Calculated properties

When K2LiNbO4 (P21) is calculated with G0W0@r2SCAN (with r2SCAN's spin-orbit coupling added), the calculated least direct gap by G0W0 with spin-orbit coupling is 7.08 eV and the calculated excess of the least direct gap over the band gap by G0W0 with spin-orbit coupling is 0.05 eV.
When BiSI (bismuth thioiodide) (P3m1) is calculated with G0W0@r2SCAN (with r2SCAN's spin-orbit coupling added), the calculated least direct gap by G0W0 with spin-orbit coupling is 1.55 eV and the calculated excess of the least direct gap over the band gap by G0W0 with spin-orbit coupling is 0.11 eV.
When strontium aluminum telluride (SrAl$_{2}$Te$_{4}$) (I422) is calculated with G0W0@r2SCAN (with r2SCAN's spin-orbit coupling added), the calculated least direct gap by G0W0 with spin-orbit coupling is 2.88 eV and the calculated excess of the least direct gap over the band gap by G0W0 with spin-orbit coupling is 0.34 eV.
When NaAlI$_{4}$ (sodium aluminum iodide) (I-4) is calculated with G0W0@r2SCAN (with r2SCAN's spin-orbit coupling added), the calculated least direct gap by G0W0 with spin-orbit coupling is 5.90 eV and the calculated excess of the least direct gap over the band gap by G0W0 with spin-orbit coupling is 0.00 eV.
When AuSiSb (R3m) is calculated with G0W0@r2SCAN (with r2SCAN's spin-orbit coupling added), the calculated least direct gap by G0W0 with spin-orbit coupling is 2.51 eV and the calculated excess of the least direct gap over the band gap by G0W0 with spin-orbit coupling is 1.50 eV.
When sodium thallium oxide (NaTlO) (Cm) is calculated with G0W0@r2SCAN (with r2SCAN's spin-orbit coupling added), the calculated least direct gap by G0W0 with spin-orbit coupling is 2.73 eV and the calculated excess of the least direct gap over the band gap by G0W0 with spin-orbit coupling is 0.31 eV.
When Na3LuSb2F12 (Pc) is calculated with G0W0@r2SCAN (with r2SCAN's spin-orbit coupling added), the calculated least direct gap by G0W0 with spin-orbit coupling is 7.67 eV and the calculated excess of the least direct gap over the band gap by G0W0 with spin-orbit coupling is 0.01 eV.
When trigonal GST225 is calculated with G0W0@r2SCAN (with r2SCAN's spin-orbit coupling added), the calculated least direct gap by G0W0 with spin-orbit coupling is 0.36 eV and the calculated excess of the least direct gap over the band gap by G0W0 with spin-orbit coupling is 0.00 eV.
We ran G0W0@r2SCAN (with r2SCAN's spin-orbit coupling added) on AlSiTe3 (R-3) and found that its calculated least direct gap by G0W0 with spin-orbit coupling is 2.13 eV and its calculated excess of the least direct gap over the band gap by G0W0 with spin-orbit coupling is 0.13 eV.
We ran G0W0@r2SCAN (with r2SCAN's spin-orbit coupling added) on calcium mercury oxide (CaHgO$_{2}$) (R-3m) and found that its calculated least direct gap by G0W0 with spin-orbit coupling is 4.79 eV and its calculated excess of the least direct gap over the band gap by G0W0 with spin-orbit coupling is 0.48 eV.
We ran G0W0@r2SCAN (with r2SCAN's spin-orbit coupling added) on indium rhodium fluoride (InRhF$_{6}$) (R-3) and found that its calculated least direct gap by G0W0 with spin-orbit coupling is 5.13 eV and its calculated excess of the least direct gap over the band gap by G0W0 with spin-orbit coupling is 0.06 eV.
When LiAs (lithium monoarsenide) (P2$_{1}$2$_{1}$2$_{1}$) is calculated with G0W0@r2SCAN (with r2SCAN's spin-orbit coupling added), the calculated least direct gap by G0W0 with spin-orbit coupling is 1.61 eV and the calculated excess of the least direct gap over the band gap by G0W0 with spin-orbit coupling is 0.15 eV.
We ran G0W0@r2SCAN (with r2SCAN's spin-orbit coupling added) on PbV$_{2}$O$_{6}$ (lead(II) metavanadate) (C2/m) and found that its calculated least direct gap by G0W0 with spin-orbit coupling is 3.47 eV and its calculated excess of the least direct gap over the band gap by G0W0 with spin-orbit coupling is 0.26 eV.
We ran G0W0@r2SCAN (without spin-orbit coupling, for such light atoms) on Li$_{2}$NaPH$_{2}$ (P2$_{1}$/m) and found that its calculated least direct gap by G0W0 with spin-orbit coupling is 3.86 eV and its calculated excess of the least direct gap over the band gap by G0W0 with spin-orbit coupling is 0.25 eV.
We ran G0W0@r2SCAN (with r2SCAN's spin-orbit coupling added) on RbBr3 (R-3m) and found that its calculated least direct gap by G0W0 with spin-orbit coupling is 4.50 eV and its calculated excess of the least direct gap over the band gap by G0W0 with spin-orbit coupling is 0.34 eV.
When lithium magnesium tin telluride (Li$_{2}$MgSnTe$_{4}$) (I-42m) is calculated with G0W0@r2SCAN (with r2SCAN's spin-orbit coupling added), the calculated least direct gap by G0W0 with spin-orbit coupling is 2.14 eV and the calculated excess of the least direct gap over the band gap by G0W0 with spin-orbit coupling is 0.04 eV.
We ran G0W0@r2SCAN (with r2SCAN's spin-orbit coupling added) on Sr$_{8}$H$_{8}$I$_{5}$Br$_{3}$ (P4mm) and found that its calculated least direct gap by G0W0 with spin-orbit coupling is 5.39 eV and its calculated excess of the least direct gap over the band gap by G0W0 with spin-orbit coupling is 0.04 eV.
We ran G0W0@r2SCAN (with r2SCAN's spin-orbit coupling added) on sodium strontium bismuth fluoride (NaSrBiF$_{6}$) (Imm2) and found that its calculated least direct gap by G0W0 with spin-orbit coupling is 7.75 eV and its calculated excess of the least direct gap over the band gap by G0W0 with spin-orbit coupling is 0.41 eV.
When barium mercury oxide (BaHg$_{2}$O$_{2}$) (C2/m) is calculated with G0W0@r2SCAN (with r2SCAN's spin-orbit coupling added), the calculated least direct gap by G0W0 with spin-orbit coupling is 3.08 eV and the calculated excess of the least direct gap over the band gap by G0W0 with spin-orbit coupling is 0.00 eV.
When Sr(IO$_{3}$)$_{2}$ (strontium iodate) (P2$_{1}$) is calculated with G0W0@r2SCAN (with r2SCAN's spin-orbit coupling added), the calculated least direct gap by G0W0 with spin-orbit coupling is 6.05 eV and the calculated excess of the least direct gap over the band gap by G0W0 with spin-orbit coupling is 0.28 eV.
We ran G0W0@r2SCAN (with r2SCAN's spin-orbit coupling added) on beta-mercury(II) chromate and found that its calculated least direct gap by G0W0 with spin-orbit coupling is 2.87 eV and its calculated excess of the least direct gap over the band gap by G0W0 with spin-orbit coupling is 0.00 eV.
We ran G0W0@r2SCAN (with r2SCAN's spin-orbit coupling added) on Y$_{2}$O$_{2}$Te (yttrium oxytelluride) (I4/mmm) and found that its calculated least direct gap by G0W0 with spin-orbit coupling is 3.39 eV and its calculated excess of the least direct gap over the band gap by G0W0 with spin-orbit coupling is 1.16 eV.
When Cs$_{2}$S$_{2}$ (dicesium disulfide) (Immm) is calculated with G0W0@r2SCAN (with r2SCAN's spin-orbit coupling added), the calculated least direct gap by G0W0 with spin-orbit coupling is 4.13 eV and the calculated excess of the least direct gap over the band gap by G0W0 with spin-orbit coupling is 0.20 eV.
We ran G0W0@r2SCAN (with r2SCAN's spin-orbit coupling added) on CsGeSiH (P3m1) and found that its calculated least direct gap by G0W0 with spin-orbit coupling is 2.12 eV and its calculated excess of the least direct gap over the band gap by G0W0 with spin-orbit coupling is 0.00 eV.